* NSc3 in #164: r2SCAN maximum magnetic moment on an individual atom 0.53 μ_B, saturation magnetization 0.00 T, magnitude of the spin polarisation P at the Fermi energy 0.00 %, energy of the lowest non-ferromagnetic order relative to the ferromagnetic state -32.5 meV per magnetic atom
* Au4S3Sr in #129: r2SCAN mass density 8.03 g/cm³, energy relative to competing phases 193 meV/atom, cohesive energy 3.55 eV atom⁻¹